Computed values

## Ge2ScGaSe5 (space group P3m1)
LDA results
remark: doubtful: it includes the strain energy of another functional's geometry
formation energy: -0.67 eV atom⁻¹

## Eu2PdSi3 (space group P6/mmm)
PBE+U results
formation energy: -0.68 eV atom⁻¹

## ordered In0.5Al0.5N (space group Cm)
r2SCAN results
calculated energy gap: 1.60 eV
experiment: In0.5Al0.5N (alloy, wurtzite, P63mc): optical gap = 2.56 eV (film, sputtered on sapphire, degenerate n-type 10^20-10^21 cm-3, Burstein-Moss shifted)

## rutile-type WO2
r2SCAN results
mean density of states in a window of roughly ±0.2 eV centred on EF: 0.270 states/eV per atom
Hill-averaged shear modulus GH: 164.1 GPa
Hill-averaged Young's modulus: 419.9 GPa
c11: 469.3 GPa
c12: 350.2 GPa
c13: 168.2 GPa